Computed values

YFe5CoNi3Si4 in Ima2 by r2SCAN meta-GGA => magnetization M 0.00 μB/atom
Fe2TiSi in No. 63 by r2SCAN meta-GGA => magnetization M 0.00 μB/atom
K4Ti2ZnAs4 in No. 111 by r2SCAN meta-GGA (remark: the magnetic order is undecided) => magnetization M 0.18 μB/atom
MgNi2Pd9Te2 in Pm by r2SCAN meta-GGA (remark: the magnetic order is undecided) => magnetization M 0.20 μB/atom